At the PBEsol on r²SCAN+rVV10 geometries level, perovskite-type LaScO3 (P21/m phase, (001) film, biaxial strain of +3%, a ≤ b in pseudocubic notation) (remark: not checked against measurements) shows an average oxygen Born charge along a of -2.63 e, a mean Born charge of oxygen in the b direction of -2.76 e and a ⟨Z*cc⟩ of O of -2.83 e.